Calculated properties

Crystal; Symmetry; Case; Theory; Remark; Result
W2C; P-31m; Ga migration by the interstitial mechanism; DFT (r2SCAN); not checked against measurements; "activation energy for migration within the (001) plane 1.27 eV; activation energy for migration in three dimensions 2.36 eV; transition-state solution energy of Ga, highest saddle, vs. elemental bulk Ga 5.99 eV"
niobium disilicide; P6222; vacancy-assisted Ir migration, occupying the Si lattice site, associated with a missing Si atom; optB86b-vdW on r2SCAN geometries; "not checked against measurements; activation energies built on it missed their lab check"; "migration barrier E_m (∥ [001]) 1.00 eV; upper bound on the migration barrier for three-dimensional diffusion 1.21 eV; highest transition-state energy among the impurity hops, referenced to the ground-state impurity–vacancy complex 1.00 eV"
surface Si vacancy on Si-terminated PdSi(001) (MnP structure); -; unreconstructed, termination with the lowest surface energy; DFT (r2SCAN); "this method missed its lab check on pure metals' adatoms; its lowest form is 2 × Si vacancy plus Si adatom; a lower path may exist; a lower form of the defect may exist; may depend on the cell's size; may not be converged with the cell's size; this ideal face wouldn't be stable in equilibrium"; "energy barrier to migration parallel to [010] 1.07 eV; migration energy in the [010] direction referenced to the lowest metastable state on the path 0.72 eV; transition-state energy relative to the unreconstructed defect for migration along [010] 0.95 eV; migration barrier across [010] 1.21 eV; ΔE_mig (⊥ [010], relative to lowest metastable state on path) 1.08 eV"
nickel disilicide; Fm-3m; Os_i migration; optB86b-vdW on r2SCAN geometries; not checked against measurements; "activation energy for migration in three dimensions 3.96 eV; transition-state solution energy of Os, highest saddle, vs. elemental bulk Os 4.70 eV"
diffusion of the pair of substitutional Cl and a vacancy on Ti sites in bulk C54 TiSi2; -; -; DFT (r2SCAN); "not checked against measurements; the defect's lowest form includes an antisite, and might come apart; a path might leave an antisite behind"; migration energy 3.66 eV
cubic aluminum arsenide; -; Ag_i migration, path: the lowest for long-range travel, charge +1; DFT (PBEsol); not checked against measurements; migration barrier 0.31 eV
purple plague; Fm-3m; vacancy-assisted Zr migration, occupying the Al lattice site, associated with a missing Al atom; DFT (r2SCAN); "not checked against measurements; activation energies built on it missed their lab check"; "activation energy for migration in three dimensions 1.02 eV; highest transition-state energy among the impurity hops, referenced to the ground-state impurity–vacancy complex 0.68 eV"
niobium nitride Nb4N3; I4/mmm; Ni_i migration; RPBE on r2SCAN geometries; "not checked against measurements; a lower path may be missing"; "activation energy for migration within the (001) plane 3.38 eV; upper bound on the migration barrier for three-dimensional diffusion 4.15 eV; transition-state solution energy of Ni, highest saddle, vs. elemental bulk Ni 5.40 eV"
trimolybdenum silicide; Pm-3n; vacancy-assisted Y migration, occupying the Mo lattice site, associated with a missing Mo atom; optB86b-vdW on r2SCAN geometries; "not checked against measurements; activation energies built on it missed their lab check"; "migration barrier E_m (∥ [010]) 4.25 eV; upper bound on the migration barrier for three-dimensional diffusion 4.31 eV; highest transition-state energy among the impurity hops, referenced to the ground-state impurity–vacancy complex 4.25 eV"
intermetallic Ni2Al3; P-3m1; vacancy-assisted Pt migration, occupying the Al lattice site, associated with a missing Al atom; DFT (r2SCAN); "not checked against measurements; an upper bound; activation energies built on it missed their lab check"; "activation energy for migration within the (001) plane 1.46 eV; upper bound on the migration barrier for three-dimensional diffusion 2.27 eV; highest transition-state energy among the impurity hops, referenced to the ground-state impurity–vacancy complex 1.41 eV"
Ti2CN; I41/amd; Li_i migration, alloy with ordered site occupancies; DFT (r2SCAN); not checked against measurements; "migration barrier E_m (∥ [100]) 1.49 eV; activation energy for migration in three dimensions 1.57 eV; transition-state solution energy of Li, highest saddle, vs. elemental bulk Li 5.54 eV"
intermetallic ScAl; Pm-3m; vacancy-assisted K migration, occupying the Sc lattice site, associated with a missing Sc atom; PBEsol on r2SCAN geometries; "not checked against measurements; the whole cell distorts, so it may depend on the cell's size; an upper bound; activation energies built on it missed their lab check"; "activation energy for migration in three dimensions 1.92 eV; highest transition-state energy among the impurity hops, referenced to the ground-state impurity–vacancy complex 1.22 eV"
Ni adatom on Ni/Si-terminated δ-Ni2Si(011); -; unreconstructed, termination with the lowest surface energy; RPBE; "the same calculation in r2SCAN missed its lab check on pure metals' adatoms; a lower path may exist; may depend on the cell's size; may not be converged with the cell's size; this ideal face wouldn't be stable in equilibrium"; energy barrier to migration parallel to [100] 1.17 eV
tantalum nitride; P-6m2; vacancy-assisted Sc migration, occupying the Ta lattice site, associated with a missing Ta atom; optB86b-vdW on r2SCAN geometries; "not checked against measurements; activation energies built on it missed their lab check"; "activation energy for migration within the (001) plane 3.79 eV; upper bound on the migration barrier for three-dimensional diffusion 4.11 eV; highest transition-state energy among the impurity hops, referenced to the ground-state impurity–vacancy complex 2.07 eV"
hafnon (hafnium silicate); -; Br_i migration, path: the lowest for long-range travel along one line, charge +1; DFT (PBEsol); not checked against measurements; migration barrier 0.27 eV
tantalum nitride Ta4N5; I4/m; Be_i migration; optB86b-vdW on r2SCAN geometries; "not checked against measurements; a lower path may be missing"; "migration barrier E_m (∥ [001]) 4.74 eV; upper bound on the migration barrier for three-dimensional diffusion 4.81 eV; transition-state solution energy of Be, highest saddle, vs. elemental bulk Be 5.35 eV"